Calculated properties

[rev-vdW-DF2//r2SCAN+rVV10] HfCp(NMe2)3 adsorbed on amorphous HfO2 with 6.7 OH per nm², coverage 0.84 per nm², reacted: split into HfC9H17N2 (on O) and C2H7N (with H from the surface, unbound), 1 Hf-N bond opened (remark: not checked against measurements; one small patch, and a learned potential made the glass; other products may be lower): reactive adsorption energy from the gas (negative if exothermic) = -1.77 eV
[rev-vdW-DF2] CoCp(CO)2 adsorbed on bare Ir(111), coverage 0.98 per nm², reacted: split into CoC5H5 (on Ir) and 2 × CO (on Ir), 2 Co-C bonds opened (remark: the same calculation in r2SCAN+rVV10 missed its lab check; other products may be lower): reactive adsorption energy from the gas (negative if exothermic) = -3.90 eV
[rev-vdW-DF2] C₂H₂ on (1×1)-H/Ru(0001), H at fcc sites, coverage 0.99 per nm², reacted: C2H3 (with H from the surface, on Ru) (remark: not checked against measurements; other products may be lower): reactive adsorption energy from the gas (negative if exothermic) = -1.83 eV
[RPBE-D3//r2SCAN+rVV10] Al(CH3)3 on mono-F-terminated Si(100)-2×1 (one F per dimer atom), coverage 0.85 per nm², reacted: split into AlC2H6F (with F from the surface, on F) and CH3 (on Si), 1 Al-C bond opened (remark: not checked against measurements; counts from the monomer, though the vapour can be largely dimers; other products may be lower): reactive adsorption energy from the gas (negative if exothermic) = -1.79 eV
[RPBE-D3//r2SCAN+rVV10] MoF₆/β-Ga₂O₃(010) adsorption system, bare surface, coverage 0.73 per nm², reacted: split into MoF4 (on Ga and O) and 2 × F (on Ga), 2 Mo-F bonds opened (remark: not checked against measurements; the surface is metastable, as it has a lower form; other products may be lower): reactive adsorption energy from the gas (negative if exothermic) = -3.98 eV
[r2SCAN+rVV10] O₃ adsorbate on a clean GaN(10-10) substrate, coverage 1.01 per nm², reacted: split into O2 (on Ga) and O (on N), 1 O-O bond opened (remark: not checked against measurements; other products may be lower): reactive adsorption energy from the gas (negative if exothermic) = -3.20 eV
[rev-vdW-DF2//r2SCAN+rVV10] trisilylamine adsorbed on bare Ge(100), with buckled dimers (p(2×2)), coverage 0.78 per nm², reacted: split into Si3NH8 (on Ge) and H (on Ge), 1 Si-H bond opened (remark: the same calculation in r2SCAN+rVV10 missed its lab check; other products may be lower): reactive adsorption energy from the gas (negative if exothermic) = -1.57 eV
[RPBE-D3//r2SCAN+rVV10] HCl/4H-SiC(11-20) (bare), coverage 0.93 per nm², reacted: split into Cl (on Si) and H (on C), 1 Cl-H bond opened (remark: the same calculation in r2SCAN+rVV10 missed its lab check; other products may be lower): reactive adsorption energy from the gas (negative if exothermic) = -3.09 eV